At the HSE06 level, vanadium incorporated on the Hf sublattice in GeHfO$_3$ (R3m) (1 in 9) shows a computed gap between filled and empty levels of 2.758 eV, a net spin moment of the cell of 1 μB and a largest spin moment on one atom of 0.834 μB.

At the LDA level, a neutral Hf vacancy (site 1 of 3) in Hf3Pt2S3Se7 (P3m1) (45-atom cell) shows a computed gap between filled and empty levels of 0.000 eV.

At the r2SCAN level, Co incorporated on the Si sublattice (site 3 of 5) in ordered Sn$_{0.2}$Si$_{0.8}$ (I$\bar{4}$m2) (6.25% Co) shows a computed gap between filled and empty levels of 0.000 eV.

According to HSE06, Cu$_2$NaH$_2$Se$_2$O$_{10}$ (C2/m) has a computed gap between filled and empty levels of 0.036 eV and a largest spin moment on one atom of 0.491 μB.

At the vdW-DF3-opt2 level, sulphotsumoite (Bi$_3$Te$_2$S) shows a computed gap between filled and empty levels of 0.000 eV.

At the HSE06 level, Ru substituting for Te in TeO3 (R-3c) (1 in 8) shows a computed gap between filled and empty levels of 1.140 eV, a net spin moment of the cell of 2 μB and a largest spin moment on one atom of 1.318 μB.

According to MS0, a neutral Ge vacancy (site 3 of 6) in Sn2Ge6Se7Te (Pm) (32-atom cell) (remark: doubtful: the cells may differ in a second way, such as a distortion that only some of them made, so their differences needn't come from the stated change) has a computed gap between filled and empty levels of 0.082 eV.

According to EV93, Ge incorporated on the In sublattice in SnInBaH (P3m1) (1 in 9) has a computed gap between filled and empty levels of 0.000 eV.